Calculated properties

| Compound | Symmetry | Method | Result |
|---|---|---|---|
| barium metavanadate | C222 | r²SCAN | mean Bader basin volume (Ba) 23.7 Å³; mean Bader basin volume (V) 7.7 Å³; mean Bader basin volume (O) 17.1 Å³ |
| CuFeSe2 | P-42m | r²SCAN | hole mass (in the ab plane) 0.75 m_e; hole mass (along c) 0.61 m_e |
| YMg8Ag4 | I4/mmm | r²SCAN | width of hyperbolic range 0.00 eV; mean interband ε2 from 800 to 2500 nm 43 |
| Zn5In2S8 | I-4m2 | r²SCAN | energy above hull 27 meV/atom; cohesive energy 3.27 eV/atom; density 4.16 g/cm³ |
| Fe5Co3 | Pmmm | r²SCAN | permittivity at 633 nm (ε1) -0.33; permittivity at 633 nm (ε2) 20 |
| SrLa4Sb5 | Immm | r2SCAN+rVV10 | absorption of a small sphere in water (400 to 700 nm) 12 μm²/μm³; absorption of a small sphere in water (700 to 1350 nm) 8.6 μm²/μm³ |
| ZrNb3O6 | R-3 | HSE06 | theoretical least direct gap 2.18 eV; theoretical band gap with spin-orbit coupling 1.94 eV |
| Hf5Sn3N | P63/mcm | r²SCAN | volume 19.1 Å³/atom |
| Cs3PrPm2S6 | C2/m | r2SCAN+rVV10 | electron density of states mass 1.2 m_e; effective density of conduction states at 300 K 3.4e+19 per cm³; distance to the next conduction band 0.52 eV; hole mass 1.1 m_e; hole density of states mass 2.0 m_e; effective density of valence states at 300 K 6.9e+19 per cm³ |
| In(IO3)2(OH)·H2O | P-1 | r2SCAN+rVV10 | bulk over shear modulus 1.56; longitudinal sound speed 3.53 km/s; transverse sound speed 2.08 km/s; mean sound speed 2.30 km/s; Debye temperature 296 K; minimum lattice thermal conductivity 0.80 W/(m K) |
| MgAu8In2 | C2/m | r²SCAN | colour CIELAB (L*) 89; colour CIELAB (a*) 0.00; colour CIELAB (b*) 5; colour CIELAB (C*) 5 |
| AgTcH2Cl8 | P-1 | r2SCAN+rVV10 | electron density of states mass 3.6 m_e; effective density of conduction states at 300 K 1.7e+20 per cm³; distance to the next conduction band of its spin 1.37 eV; hole mass 4.0 m_e; hole density of states mass 4.5 m_e; effective density of valence states at 300 K 2.4e+20 per cm³ |